Calculated properties

With r²SCAN+rVV10, we obtain for CsOH·3H2O (P21/c) a distance between the nearest oxygen and hydrogen atoms of 0.98 Å and a distance between the nearest cesium and oxygen atoms of 3.05 Å.
Calculations on C6H8N2O3S (P2_1/c) with r²SCAN+rVV10 yield a number of 2p electrons per carbon atom in filled states of 2.8, a C 2p-band center vs. VBM (occupied states) of -5.23 eV, a number of 1s electrons per hydrogen atom in filled states of 0.5, a H 1s-band center vs. VBM (occupied states) of -7.28 eV, a number of 2p electrons per oxygen atom in filled states of 4.9 and an O 2p-band center vs. VBM (occupied states) of -3.80 eV.
With r²SCAN+U, we obtain for CsMoO(P2O7) (P21/c) a Mo NQCC (absolute value) of 2.81 MHz and a maximum molybdenum nuclear quadrupole resonance (NQR) frequency of 0.802 MHz.
Calculations on La4YTe5 (I4/mmm) with r²SCAN+rVV10 yield a modulus of elasticity in shear of 23.7 GPa, an elastic modulus of 63.1 GPa, a Poisson's ratio of 0.33, a calculated density of 6.49 g cm⁻³, a K of 62.1 GPa and an A^U of 6.1.
With r²SCAN+rVV10, we obtain for SrCeAgSe3 (Cmcm) a number of 4d electrons per silver atom in filled states of 9.8, an Ag 4d-band center vs. VBM (occupied states) of -4.83 eV, a number of 5d electrons per cerium atom in filled states of 1.9, a number of 4f electrons per cerium atom in filled states of 1.3, a Ce 4f-band center vs. VBM (occupied states) of -0.22 eV and a number of 4p electrons per selenium atom in filled states of 4.9.
With r²SCAN, we obtain for KAg2CuSe2 (C2/m) a principal EFG component Vzz at the K site of -0.64 ×10²¹ V/m², an asymmetry parameter η of the K EFG tensor of 0.30, a K NQCC (absolute value) of 0.938 MHz, a maximum potassium nuclear quadrupole resonance (NQR) frequency of 0.476 MHz, a principal EFG component Vzz at the Cu site of 7.32 ×10²¹ V/m² and an asymmetry parameter η of the Cu EFG tensor of 0.25.
With r²SCAN, we obtain for LaFeCuSi2 (I-4m2) a formation enthalpy of -0.54 eV/atom.
Calculations on Hf3NiRh2Ga2Al (Amm2) with r²SCAN yield a principal EFG component Vzz at the Ga site of 4.20 ×10²¹ V/m², an asymmetry parameter η of the Ga EFG tensor of 0.80, a Ga NQCC (absolute value) of 17.4 MHz, a maximum gallium nuclear quadrupole resonance (NQR) frequency of 9.56 MHz, a principal EFG component Vzz at the Al site of 1.07 ×10²¹ V/m² and an asymmetry parameter η of the Al EFG tensor of 0.93.
With r²SCAN, we obtain for Mn2TaGa (P4/mmm) a total magnetic moment per atom of 0.00 Bohr magnetons per atom.
With r²SCAN, we obtain for YMn10Fe2 (C222_1) a number of 4d electrons per yttrium atom in filled states of 2.4, a band center ε_4d − EF of occupied Y states of -2.20 eV, a number of 3d electrons per manganese atom in filled states of 5.6, a band center ε_3d − EF of occupied Mn states of -3.13 eV, a number of 3d electrons per iron atom in filled states of 6.8 and a band center ε_3d − EF of occupied Fe states of -2.24 eV.
Calculations on Zn4MnTe5 (P3m1) with r²SCAN+rVV10 yield a V/N of 28.7 Å³ per atom.
Calculations on NaMg2TiF8 (Cmmm) with r²SCAN+U shifted to the HSE06 gap yield a RI (long-wavelength limit) of 1.42, a high-frequency dielectric constant of 2.03, an index of refraction at 589 nm of 1.43, a long-wavelength birefringence of 0.029, an optical birefringence at 589 nm of 0.030 and an Abbe number Vd of 83.
Calculations on Y3ZnSn3 (C2/m) with r²SCAN yield an Y 4d contribution to N(EF) in states per eV per Y atom of 0.75, a Zn 3d contribution to N(EF) in states per eV per Zn atom of 0.013, a Sn 5s contribution to N(EF) in states per eV per Sn atom of 0.017 and a Sn 5p contribution to N(EF) in states per eV per Sn atom of 0.24.
Calculations on Li5PuO5 (C2/m) with r²SCAN yield a mh at 2° to [001] of 10 m_0, an effective hole mass parallel to b of 27 m_0 and an effective hole mass along a direction tilted 2° from the normal to the b–c plane of 30 m_0.
Calculations on RhPt5Zn6 (P2/m) with r²SCAN yield an unscreened Drude plasma energy of 6.78 eV, a minimum unscreened plasma energy over polarizations of 5.95 eV, a ħω of the lowest plasmon of 16.81 eV, a Q_LSP (−ε′/ε″) at 633 nm of 0.38, a solar absorptance of an opaque sample of 35 % and a visible transmittance T_vis at a film thickness of 10 nm of 30 %.
Calculations on Sr2Ca3Mg3 (Immm) with r²SCAN yield a maximum ρλ over the transport axes of 48.0 ×10⁻¹⁶ Ω m² and a current spin polarisation P of 11 %.
Calculations on Rb2BeSnTe4 (Fddd) with r²SCAN+rVV10 yield a mean Bader basin volume V_Bader of Rb of 32.1 Å^3, a mean Bader basin volume V_Bader of Be of 3.5 Å^3, a mean Bader basin volume V_Bader of Sn of 24.7 Å^3 and a mean Bader basin volume V_Bader of Te of 52.2 Å^3.
With r²SCAN+U+rVV10, we obtain for C6H12MnO14P2 (P-1) a modulus of elasticity in shear of 14.4 GPa, an elastic modulus of 36.0 GPa, a Poisson's ratio of 0.25, a calculated density of 2.18 g cm⁻³, a K of 20.2 GPa and an A^U of 3.1.
With r²SCAN, we obtain for Nb5Ru10ZnB4 (P4/m) a B NQCC (absolute value) of 0.236 MHz and a maximum boron nuclear quadrupole resonance (NQR) frequency of 0.122 MHz.
With r²SCAN, we obtain for Cu4NiSe4 (I-42m) a mean Bader basin volume V_Bader of Cu of 13.9 Å^3, a mean Bader basin volume V_Bader of Ni of 12.2 Å^3 and a mean Bader basin volume V_Bader of Se of 25.2 Å^3.
With r²SCAN+rVV10, we obtain for C12H14Cl2N2O8 (P-1) a principal EFG component Vzz at the N site of -2.26 ×10²¹ V/m², an asymmetry parameter η of the N EFG tensor of 0.22, a N NQCC (absolute value) of 1.12 MHz, a maximum nitrogen nuclear quadrupole resonance (NQR) frequency of 0.902 MHz, a principal EFG component Vzz at the Cl site of 0.38 ×10²¹ V/m² and an asymmetry parameter η of the Cl EFG tensor of 0.54.
Calculations on Hf5Ru4Pd (P4/mmm) with r²SCAN yield a reflectance dip wavelength of 440 nm and a dip reflectance of 42 %.
With r²SCAN+rVV10, we obtain for C11H20PPd (P-1) a mean Bader charge on palladium atoms of 0.12 e, a mean Bader charge on carbon atoms of -0.22 e, a mean Bader charge on phosphorus atoms of 1.80 e and a mean Bader charge on hydrogen atoms of 0.02 e.
Calculations on Y2AuZn (P4/mmm) with r²SCAN yield a maximum ρλ over the transport axes of 19.1 ×10⁻¹⁶ Ω m².
With r²SCAN, we obtain for Rb2FePu3O12 (C2/m) an effective density of states at the valence band edge at 300 K of 4.2e+20 cm^-3, a valence-band separation Ev1 − Ev2 within the VBM spin channel of 0.04 eV and an energy spacing ΔE between the α- and β-spin valence-band tops of 0.71 eV.
Calculations on Sc2Mg2Cu2AgZn (P-4m2) with r²SCAN (remark: metallic, and in good metals electrons carry most of the heat) yield a bulk-to-shear modulus ratio of 2.11, a longitudinal sound velocity of 5.01 km s⁻¹, a transverse speed of sound of 2.70 km s⁻¹, an average acoustic velocity of 3.02 km s⁻¹, a Debye temperature of 349 K and a κ_min of 0.87 W/m-K.
Calculations on ZrTi2ZnC (P4/mmm) with r²SCAN yield an unscreened Drude plasma energy of 2.25 eV, a ħω of the lowest plasmon of 9.41 eV, a solar absorptance of an opaque sample of 50 %, a visible transmittance T_vis at a film thickness of 10 nm of 20 % and a mean imaginary dielectric constant ε₂ due to interband transitions at wavelengths of 800 to 2500 nm of 19.
Calculations on RbAgCl2 (Cmcm) with r²SCAN+rVV10 yield a formation enthalpy of -1.46 eV/atom.
With r²SCAN, we obtain for BaBiO2(NO3) (Cm) an electron effective mass m* of 5.90 m_0.
With HSE06, we obtain for MnV4O12 (C2) a calculated minimum direct band gap of 2.95 eV.
Calculations on Y5BiTe4 (Immm) with r²SCAN+rVV10 yield an imaginary part of the interband dielectric function at 3 eV of 5.6 and an imaginary part of the interband dielectric function at 5 eV of 9.5.
With r²SCAN, we obtain for ScFeGa5 (P4/mmm) an unscreened plasma frequency of 3.15 eV, a vF,rms of 4.92 ×10⁵ m/s, a ρ0λ product of 25.7 ×10⁻¹⁶ Ω m², a lowest plasma frequency ωp of 2.96 eV, a maximum Drude plasma frequency of 3.49 eV and a resistivity–mean free path product along the best axis of 20.1 ×10⁻¹⁶ Ω m².